Relaxed structures from a DFT study of PtF2 adsorbed on Pt(111)

They can include metastable forms and reference structures, such as a clean host or a free molecule. Learned potentials proposed many of the starting structures, and made any amorphous part.

A slab (F2Pt77), relaxed in rev-vdW-DF2 with the first 38 atoms held:
79
Lattice="12.1874 0 0 -6.0937 10.5546 0 0 0 22.5" pbc="T T F"
Pt 0 0 6
Pt 4.811 0.555 6
Pt 9.622 1.111 6
Pt 2.245 1.667 6
Pt 7.056 2.222 6
Pt -0.321 2.777 6
Pt 4.49 3.333 6
Pt 9.301 3.889 6
Pt 1.924 4.444 6
Pt 6.735 5 6
Pt -0.641 5.555 6
Pt 4.169 6.111 6
Pt -3.207 6.666 6
Pt 1.604 7.222 6
Pt 6.414 7.777 6
Pt -0.962 8.333 6
Pt 3.849 8.888 6
Pt -3.528 9.444 6
Pt 1.283 9.999 6
Pt 3.207 0.37 8.283
Pt 8.018 0.926 8.283
Pt 0.641 1.481 8.283
Pt 5.452 2.037 8.283
Pt 10.263 2.592 8.283
Pt 2.886 3.148 8.283
Pt 7.697 3.703 8.283
Pt 0.321 4.259 8.283
Pt 5.132 4.814 8.283
Pt -2.245 5.37 8.283
Pt 2.566 5.925 8.283
Pt 7.377 6.481 8.283
Pt 0 7.036 8.283
Pt 4.811 7.592 8.283
Pt -2.566 8.147 8.283
Pt 2.245 8.703 8.283
Pt -5.132 9.258 8.283
Pt -0.321 9.814 8.283
Pt 4.49 10.369 8.283
Pt 11.226 1.285 10.537
Pt 8.663 2.402 10.531
Pt -1.279 4.068 10.537
Pt 8.344 5.173 10.537
Pt 5.781 6.29 10.538
Pt -1.599 6.846 10.531
Pt 3.208 7.404 10.537
Pt -4.166 7.955 10.531
Pt 0.64 8.511 10.536
Pt 5.457 9.065 10.537
Pt 2.888 10.179 10.536
Pt 1.608 0.196 10.563
Pt 6.409 0.735 10.55
Pt 3.848 1.852 10.552
Pt 1.287 2.957 10.552
Pt 6.081 3.517 10.562
Pt 3.53 4.625 10.552
Pt 0.974 5.723 10.559
Pt -1.921 9.631 10.551
Pt 4.856 0.503 12.832
Pt 9.629 1.108 12.838
Pt 2.209 1.586 12.837
Pt 7.111 2.221 12.829
Pt -0.339 2.77 12.82
Pt 4.58 3.353 12.836
Pt 9.312 3.887 12.842
Pt 1.876 4.514 12.83
Pt 6.773 5.018 12.841
Pt -0.668 5.562 12.839
Pt 4.188 6.136 12.819
Pt -3.197 6.657 12.834
Pt 1.612 7.255 12.84
Pt 6.421 7.772 12.837
Pt -0.952 8.304 12.836
Pt 3.859 8.892 12.838
Pt -3.535 9.395 12.83
Pt 1.316 9.988 12.835
Pt 6.071 10.531 12.84
Pt 3.358 2.513 14.988
F 2.18 4.098 15.045
F 4.533 0.93 15.081

A slab (F2Pt77), relaxed in rev-vdW-DF2 with the first 38 atoms held:
79
Lattice="12.1874 0 0 -6.0937 10.5546 0 0 0 22.5" pbc="T T F"
Pt 0 0 6
Pt 4.811 0.555 6
Pt 9.622 1.111 6
Pt 2.245 1.667 6
Pt 7.056 2.222 6
Pt -0.321 2.777 6
Pt 4.49 3.333 6
Pt 9.301 3.889 6
Pt 1.924 4.444 6
Pt 6.735 5 6
Pt -0.641 5.555 6
Pt 4.169 6.111 6
Pt -3.207 6.666 6
Pt 1.604 7.222 6
Pt 6.414 7.777 6
Pt -0.962 8.333 6
Pt 3.849 8.888 6
Pt -3.528 9.444 6
Pt 1.283 9.999 6
Pt 3.207 0.37 8.283
Pt 8.018 0.926 8.283
Pt 0.641 1.481 8.283
Pt 5.452 2.037 8.283
Pt 10.263 2.592 8.283
Pt 2.886 3.148 8.283
Pt 7.697 3.703 8.283
Pt 0.321 4.259 8.283
Pt 5.132 4.814 8.283
Pt -2.245 5.37 8.283
Pt 2.566 5.925 8.283
Pt 7.377 6.481 8.283
Pt 0 7.036 8.283
Pt 4.811 7.592 8.283
Pt -2.566 8.147 8.283
Pt 2.245 8.703 8.283
Pt -5.132 9.258 8.283
Pt -0.321 9.814 8.283
Pt 4.49 10.369 8.283
Pt 1.614 0.201 10.539
Pt 6.421 0.747 10.541
Pt 11.229 1.304 10.538
Pt 8.661 2.415 10.541
Pt 1.289 2.972 10.541
Pt -1.284 4.084 10.537
Pt 0.971 5.747 10.541
Pt -1.601 6.858 10.535
Pt -4.165 7.973 10.541
Pt 0.654 8.522 10.536
Pt 5.462 9.08 10.543
Pt -1.917 9.644 10.538
Pt 2.893 10.185 10.536
Pt 3.861 1.873 10.553
Pt 6.091 3.522 10.564
Pt 3.539 4.627 10.563
Pt 8.324 5.191 10.561
Pt 5.778 6.297 10.555
Pt 3.228 7.396 10.56
Pt 0.024 0.04 12.834
Pt 4.827 0.584 12.837
Pt 9.642 1.133 12.833
Pt 2.262 1.698 12.838
Pt 7.085 2.231 12.836
Pt -0.309 2.805 12.831
Pt 9.335 3.907 12.837
Pt 1.917 4.473 12.835
Pt -0.628 5.588 12.835
Pt -3.175 6.704 12.833
Pt 1.597 7.262 12.839
Pt 6.438 7.824 12.839
Pt -0.95 8.366 12.828
Pt 3.861 8.938 12.835
Pt -3.511 9.476 12.834
Pt 1.295 10.028 12.836
Pt 4.488 3.32 12.921
Pt 6.813 5.034 12.874
Pt 4.144 6.195 12.87
Pt 5.175 4.929 14.824
F 5.795 6.308 16.061
F 4.679 3.904 16.372
